Simulation summary

| Crystal | Symmetry | Case | Theory | Remark | Result |
|---|---|---|---|---|---|
| freestanding 2H-MoS2 (monolayer, 2% biaxial tensile strain) with one adsorbed Ni atom | - | - | dielectric-dependent range-separated hybrid r2SCAN | - | preferred charge state when the Fermi level lies at the middle of the band gap 0.00 e; maximum stable charge state 1 e; most negative thermodynamically stable charge 0.00 e |
| fluorine substituting for sulfur in a free-standing black-phosphorus-like puckered GeS monolayer | - | - | dielectric-dependent range-separated hybrid r2SCAN | - | preferred charge state when the Fermi level lies at the middle of the band gap 0.00 e; maximum stable charge state 1 e; most negative thermodynamically stable charge -1 e |
| Ge adatom on a freestanding 2H-MoTe2 monolayer | - | - | r2SCAN+rVV10 | - | preferred charge state when the Fermi level lies at the middle of the band gap 0.00 e |
| complex of substitutional Sb_B and a neighboring H adatom in an isolated h-BN monolayer | - | - | HSE06 | - | preferred charge state when the Fermi level lies at the middle of the band gap 0.00 e; maximum stable charge state 1 e; most negative thermodynamically stable charge -1 e |
| Nb interstitial within a freestanding 2H-WS2 monolayer | - | - | HSE06 | - | preferred charge state when the Fermi level lies at the middle of the band gap 0.00 e; maximum stable charge state 1 e; most negative thermodynamically stable charge -1 e |
| freestanding 2H-WSe2 (monolayer, 4% biaxial tensile strain) with one adsorbed Au atom | - | - | r2SCAN+rVV10 | - | preferred charge state when the Fermi level lies at the middle of the band gap 0.00 e |
| Au adatom defect in free-standing monolayer TiS3 | - | - | r2SCAN+rVV10 | - | preferred charge state when the Fermi level lies at the middle of the band gap 1 e |
| S on Sb's site in free-standing monolayer antimonene (buckled honeycomb) | - | - | r2SCAN+rVV10 | - | preferred charge state when the Fermi level lies at the middle of the band gap 0.00 e |
| InAl3As4 | P-43m | In-site Mo, ordered structure, atoms exchanged with the bulk elements | HSE06 | a hybrid suits this metal reservoir poorly; not checked against measurements | favoured charge state with the Fermi energy at the middle of the band gap 0.00 e; defect formation energy at the valence band maximum (q = +1) 1.60 eV |
| palladium adatom on free-standing single-layer 1T-HfSe2 | - | - | rev-vdW-DF2 | - | preferred charge state when the Fermi level lies at the middle of the band gap 0.00 e |
| In-site Nb in free-standing InSe single layer | - | - | dielectric-dependent range-separated hybrid r2SCAN | - | preferred charge state when the Fermi level lies at the middle of the band gap 0.00 e; maximum stable charge state 1 e; most negative thermodynamically stable charge -1 e |
| potassium adatom on free-standing single-layer 1T-SnSe2 | - | - | HSE06 | - | preferred charge state when the Fermi level lies at the middle of the band gap 1 e; maximum stable charge state 1 e; most negative thermodynamically stable charge 0.00 e |
| substitutional Hf on the Mo site with an adjacent H adatom in freestanding single-layer 2H-MoSe2 | - | - | dielectric-dependent range-separated hybrid r2SCAN | a charge is only barely stable | preferred charge state when the Fermi level lies at the middle of the band gap -1 e; maximum stable charge state 1 e; most negative thermodynamically stable charge -1 e |
| Ni adatom defect in free-standing monolayer GaTe | - | - | HSE06 | a further charge may be stable | preferred charge state when the Fermi level lies at the middle of the band gap 0.00 e; maximum stable charge state 1 e; most negative thermodynamically stable charge 0.00 e |
| Si-site In in free-standing WSi2N4 single layer | - | - | rev-vdW-DF2 | - | preferred charge state when the Fermi level lies at the middle of the band gap -1 e |
| B interstitial inside the layer of free-standing monolayer 1T-SnS2 | - | - | rev-vdW-DF2 | a further charge may be stable | preferred charge state when the Fermi level lies at the middle of the band gap 1 e |